## WMo4S10 (Cm), sheet, 2 layers
BEEF-vdW results
calculated band gap: 1.20 eV
experiment: Mo0.8W0.2S2 (alloy): optical gap = 1.82 eV (band-gap emission energy, mechanically exfoliated monolayer, photoluminescence)

## Ta₂Hf₃S₅Se₅ (P3m1, No. 156), point defect As_S (site 1 of 5), 1 out of 15
rVV10 results
substitution energy: 1.52 eV

## Zn₃Ag₂Rh (P4/mmm, No. 123)
DFT-r2SCAN results
elastic constant C33: 133.5 GPa
elastic constant C44: 66.84 GPa
Poisson's ratio (Hill average): 0.333
longitudinal speed of sound in a polycrystal: 4.340 km/s
transverse speed of sound in a polycrystal: 2.174 km/s
elastic Debye temperature: 295.6 K

## Zr5TiN6 (C2/m), neutral Ti-on-Zr antisite (site 3 of 3), 36-atom cell
DFT-r2SCAN results
mean outward shift of the defect site's first shell of neighbours: -0.044 Å
largest shift of a host atom: 0.051 Å

## SnGe (Cm, No. 8), neutral point defect Va_Ge (next to 2 Ge and 2 Sn), Sn-rich limit, 36-atom supercell
DFT-HSE06 results
remark: doubtful: it includes the strain energy of another functional's geometry
defect formation energy: 2.05 eV

## GaIn₄As₃Sb₂ (Cm, No. 8)
N12-SX results
calculated band gap: 0.18 eV

## PdLaSb₂(100) slab (P4/nmm, No. 129), t_film = 9.0 Å
HISS+SOC results
work function: 3.85 eV

## Ga₄Co₅Cr(110) slab (P4/mmm, No. 123), t_film = 8.0 Å
DFT-PBEsol results
surface energy: 1.91 J/m2

## Ga₄Co₂Mn (P4/mmm, No. 123)
DFT-PBEsol results
remark: doubtful: it relaxed to a cell whose proportions differ from the given one's by over 8%
density of states within about 0.4 eV of the Fermi level: 0.615 states/eV per atom
largest spin moment on one atom: 2.086 μB

## BaPbCa₂SbBiS (I4mm, No. 107)
DFT-HSE06 results
density: 5.444 g/cm³
mean distance to the nearest neighbour: 2.911 Å
lattice constant a: 5.225 Å
lattice constant c: 17.59 Å
mean distance from Ba to its nearest neighbour: 3.017 Å
mean distance from Pb to its nearest neighbour: 3.070 Å

## Zn₄Ni₅Cr(110) slab (P4/mmm, No. 123), t_film = 5.5 Å
MACE-MPA-0 (machine-learned potential) results
surface energy: 1.66 J/m2

## Au₂La₃Si₄(001) slab (C2/m, No. 12), t_film = 8.3 Å
HSE12 results
remark: doubtful: it includes the strain energy of another functional's geometry
surface energy: 1.20 J/m2

## Nb₂Zr₂C₃ (R-3m, No. 166), neutral point defect Va_C (next to 6 Nb), 28-atom host supercell, chemical potentials taken from the elemental phases
r2SCAN+SOC results
defect formation energy: 0.50 eV

## In₃Ag(11-20) slab (P-6m2, No. 187), t_film = 4.8 Å
SCAN+rVV10 results
density of states within about 0.2 eV of the Fermi level: 0.460 states/eV per atom

## BiAuBaSe₃(010) slab (P2₁/m, No. 11), t_film = 8.5 Å
DFT-HSE06 results
remark: doubtful: the cells may differ in a second way, such as a distortion that only some of them made, so their differences needn't come from the stated change
calculated smallest direct gap: 1.969 eV

## ScIrGa (P-62m), (10-10) surface, 6.1 Å film
DFT-HSE06 results
remark: doubtful: it includes the strain energy of another functional's geometry
surface energy: 1.67 J/m2

## Ca2LaYGa4Si3Ge (Cm)
MACE-MPA-0 (machine-learned potential) results
energy of formation: -0.57 eV/atom

## Ga2Al3AsSb4 (Cm), (010) surface, 4.3 Å film
DFT-r2SCAN results
electron affinity: 3.64 eV

## Zn₅MgTe₆ (P3m1, No. 156), point defect Al_Zn (site 2 of 5), 1 out of 15
sX-LDA results
remark: doubtful
calculated widest gap near the Fermi level: 1.649 eV
net spin moment of the cell: 0.476 μB
largest spin moment on one atom: 0.043 μB

## Sn₆Cu₄AuCo(10-10) slab (P-3m1, No. 164), t_film = 10.6 Å
DFT-HSE06 results
remark: doubtful: it includes the strain energy of another functional's geometry
surface energy: 0.94 J/m2

## TaO₂(001) slab (P2₁/c, No. 14), t_film = 7.6 Å
SG4 results
density of states within about 0.2 eV of the Fermi level: 0.343 states/eV per atom

## In6AlAs6Sb (R3m)
DFT-PBEsol results
shear modulus (Hill average): 26.00 GPa
Young's modulus (Hill average): 67.38 GPa
elastic constant C11: 93.58 GPa
elastic constant C12: 38.26 GPa
elastic constant C13: 31.76 GPa

## GaZn₂Rh(010) slab (P2₁/m, No. 11), t_film = 6.2 Å
DFT-r2SCAN results
density of states within about 0.2 eV of the Fermi level: 0.492 states/eV per atom

## TlCu2InCl6 (R-3), Cd substituting for In, 1 in 4
DFT-HSE06 results
net spin moment of the cell: 1 μB

## Hf₃S₄Te₂ (C2/m, No. 12), ultrathin sheet, 2-layer
rev-vdW-DF2 results
density of states within about 0.2 eV of the Fermi level: 0.165 states/eV per atom

## Au₂MgF₈ (C2/m, No. 12), point defect O_F (site 1 of 3), 1 out of 24
DD-r2SCANH results
calculated widest gap near the Fermi level: 6.013 eV
calculated gap between filled and empty levels: 6.013 eV
net spin moment of the cell: 1 μB
largest spin moment on one atom: 0.866 μB

## AlCsTe₂(101) slab (I4/mcm, No. 140), t_film = 13.9 Å
DFT (LDA) results
ionization energy: 4.71 eV

## MoSrF₆ (Fm-3m, No. 225), neutral point defect Va_Mo, 32-atom simulation cell
DFT-r2SCAN results
remark: doubtful: the average over energy may be far from the value at the Fermi level itself, and can even change the other way
density of states within about 0.4 eV of the Fermi level: 0.396 states/eV per atom

## In₄Pd₂Rh (I4/mmm, No. 139), neutral point defect In_Rh, 28-atom simulation cell
optB88-vdW results
density of states within about 0.4 eV of the Fermi level: 0.419 states/eV per atom

## TbNaSe₂(11-20) slab (R-3m, No. 166), t_film = 8.2 Å
DFT-PBEsol results
surface energy: 0.74 J/m2

## Be₂MgSe₃(010) slab (Cc, No. 9), t_film = 5.8 Å
DFT-HSE06 results
electron affinity: 2.93 eV

## Zn3Al2Zr3N8 (Cm)
DFT (LDA) results
calculated widest gap near the Fermi level: 1.732 eV
calculated gap between filled and empty levels: 1.732 eV